First-principles data

According to DFT-r2SCAN, a Sb dopant on an O site in sinoite (Si2N2O) (with 25% antimony) has a net spin moment of the cell of 1 μB and a largest spin moment on one atom of 0.324 μB.
At the vdW-DF3-opt1 level, Ni substituting for Cu in Sc4ZrCu (space group P4/mmm) (1 in 4) shows a density of states within about 0.4 eV of the Fermi level of 1.320 states/eV per atom.
According to DFT-r2SCAN, a Se dopant on an O site in Sr3NiPbO6 (space group R-3c, #167) (substitution level 1/24) (remark: doubtful) has a calculated widest gap near the Fermi level of 0.733 eV.
According to DFT-r2SCAN, Ta substituting for Sc in Sc2Pd8Te (space group P4/mmm) (1 in 6) has a substitution energy of 1.61 eV.
According to DFT-HSE06, Zr3HfTi2Pd6 (space group Cmmm, #65) has a calculated band gap of 0.00 eV.
At the LDA (VWN) level, a (110) surface slab of Cu8Sb (slab thickness of about 11 Å) shows a density of states within about 0.2 eV of the Fermi level of 0.309 states/eV per atom.
At the DFT-PBEsol level, Rb2KTcO4 (space group I-4, #82) shows a volume of 19.9 Å³/atom.
At the DFT-HSE06 level, a (100)-oriented La5GaSe4 surface (space group I4/m, #87) (film thickness 14.4 Å) shows a work function of 2.45 eV.
According to DFT-HSE06, a (010)-oriented MgY3Ir3Zn2 surface (space group Amm2, #38) (film thickness 12.2 Å) has a work function of 2.95 eV.
At the DFT-PBEsol level, Cl substituting for S (3-fold site) in KMo6S8 (space group R-3) (1 in 16) shows a density of states within about 0.4 eV of the Fermi level of 0.548 states/eV per atom.
According to DFT-HSE06, the (10-11) surface of Co4Pd (space group R-3m) (6.6 Å film) (remark: doubtful: the cells may be in different spin or electronic states, so their differences needn't come from the stated change) has a density of states within about 0.2 eV of the Fermi level of 0.289 states/eV per atom, a spin polarisation near the Fermi level of -25.72 % and a largest spin moment on one atom of 2.215 μB.
According to DD-RSH-CAM, stannite Cu2ZnGeS4 (space group I-42m) has a calculated widest gap near the Fermi level of 2.108 eV and a calculated gap between filled and empty levels of 2.108 eV. As measured, it has a band gap of 2.25 eV (stannite, 300 K, direct).
At the r2SCAN+D3(BJ) level, a neutral missing Hf atom (site 2 of 2) in Hf2SnS4Se2 (space group Cm, #8) (pure-element reservoirs, 27-atom supercell) shows a formation energy of 7.18 eV.
According to DFT-HSE06, a (11-20)-oriented Ta4GaAlC2 surface (space group P-6m2, #187) (film thickness 7.7 Å) has a work function of 3.83 eV.
According to DFT-r2SCAN, neutral antisite Pd on the Y sublattice in YPdBC (space group P4/nmm, #129) (32-atom supercell) has a mean outward shift of the defect site's first shell of neighbours of 0.073 Å and a largest shift of a host atom of 0.143 Å.
According to DFT-PBEsol, a (010)-oriented Cr4N surface (space group Fdd2, #43) (film thickness 6.9 Å) has a surface energy of 3.21 J/m2.